DFT results

- monoclinic HfPt2S3Se3 (Cm, monoclinic), sheet, 2 monolayers: SCAN+rVV10 (remark: doubtful) electron affinity 4.99 eV
- CuSe2Cl (P21/c), sheet, 1 layer: r2SCAN+D3(BJ)-ATM ionisation energy 5.67 eV
- rhombohedral TaTe2H (R3m, rhombohedral), substitutional bismuth on the tellurium site (Bi(Te)) (site 2 of 2), 1/32 substitution: r2SCAN+D3(BJ) total magnetic moment per cell 1 μ_B, largest on-site spin moment 0.195 μ_B
- tetragonal MgNi2Ga (P4/mmm, tetragonal), (110) slab, thickness t = 8.3 Å: DFT-PBEsol surface energy 1.31 J/m2
- monoclinic YInI6 (C2, monoclinic): HISS calculated bandgap energy 2.93 eV
- Tl2CdGeSe4 (I-42m), (001) surface, 6.7 Å film: sX-LDA ionisation energy 5.81 eV
- monoclinic SnSi6 (C2/m, monoclinic), neutral silicon vacancy defect (Vac(Si)) (site 6 of 6), 42-atom cell, Sn-rich growth conditions: vdW-DF-cx (remark: doubtful: it includes the strain energy of another functional's geometry) formation energy 1.64 eV
- perovskite strontium hafnium sulfide, (100) slab, thickness t = 7.0 Å: DFT-HSE06 average nearest-neighbour interatomic distance 2.513 Å, slab thickness between the outermost nuclei 6.066 Å, minimum nearest-neighbour distance 2.342 Å
- trigonal RbCoBiCl6 (P312, trigonal), (11-20) slab, thickness t = 10.0 Å: HISS electron affinity 3.33 eV
- Hf3RhCu2, (110) film, around 9 Å thick, {110} surface in the parent cubic setting, substitutional Ni on the outermost Cu sites: HSE03 electron work function 4.00 eV
- cubic YNi4In (F-43m, cubic): DFT (LDA) electronic DOS in a window of about ±0.4 eV centered on the Fermi energy 0.797 states/eV per atom
- tetragonal La2Ag4ZnGa3 (P-4m2, tetragonal), neutral gallium antisite on the silver site (Ga(Ag)) (site 1 of 3), 30-atom supercell: DFT-r2SCAN mean outward NN displacement Δr around the defect -0.026 Å, maximum atomic displacement in the host lattice 0.094 Å
- γ-indium(II) selenide (R3m, rhombohedral), substitutional platinum on the selenium site (Pt(Se)) (site 2 of 2), 1/14 substitution: HSE06+D3(BJ) calculated largest spacing between adjacent energy levels near the Fermi level 1.358 eV, calculated occupied-unoccupied gap 1.358 eV; vs measured: undoped InSe (γ, R3m): band gap 1.25 eV (single crystal, 298 K, PL peak energy, exfoliated multilayer flake about 20 nm thick, photoluminescence)
- monoclinic In7AlP4As4 (Cm, monoclinic), substitutional selenium on the phosphorus site (Se(P)) (site 2 of 4), 1/12 substitution: DFT-HSE06 calculated largest spacing between adjacent energy levels near the Fermi level 0.550 eV, calculated occupied-unoccupied gap 0.000 eV
- Ti2Mo2CN (Imm2), (010) surface, 6.3 Å film: DFT-PBEsol electronic DOS in a window of about ±0.2 eV centered on the Fermi energy 0.953 states/eV per atom
- tetragonal MoRu2Ni2 (I4mm, tetragonal), substitutional lead on the molybdenum site (Pb(Mo)), 1/5 substitution: DFT-r2SCAN electronic DOS in a window of about ±0.4 eV centered on the Fermi energy 1.214 states/eV per atom
- rutile titanium(IV) oxide: r2SCAN50 calculated largest spacing between adjacent energy levels near the Fermi level 6.970 eV, calculated occupied-unoccupied gap 6.970 eV; vs measured: band gap 3.02 eV (rutile)
- rhombohedral Ru2PtAg (R3m, rhombohedral), (11-20) slab, thickness t = 5.4 Å: r2SCAN+SOC (remark: doubtful: it includes the strain energy of another functional's geometry) surface energy 2.24 J/m2
- cubic Ba2HfMoO6 (Fm-3m, cubic), neutral barium vacancy defect (Vac(Ba)), 40-atom supercell: DFT-r2SCAN mean outward NN displacement Δr around the defect 0.060 Å, maximum atomic displacement in the host lattice 0.067 Å
- tetragonal Ra2ScCuO4 (P4/mmm, tetragonal), substitutional manganese on the scandium site (Mn(Sc)), 1/4 substitution: DFT-PBEsol total magnetic moment per cell 4 μ_B, largest on-site spin moment 3.256 μ_B
- orthorhombic K2CuVSe4 (Fddd, orthorhombic): HISS calculated bandgap energy 2.22 eV
- BiGaTeO6 (P312): DFT (LDA) m_h* (harmonic average over directions) 0.604 m0
- tetradymite-type Sb2SeTe2, substitutional germanium on the tellurium site (Ge(Te)), 1/14 substitution: r2SCAN+D3(BJ) (remark: doubtful: the k-points may have missed a band edge, or a crossing of bands) calculated occupied-unoccupied gap 0.060 eV
- Ti3MoC4 (R-3m), (11-20) surface, 6.1 Å film: MACE-MPA-0 (machine-learned potential) surface energy 3.06 J/m2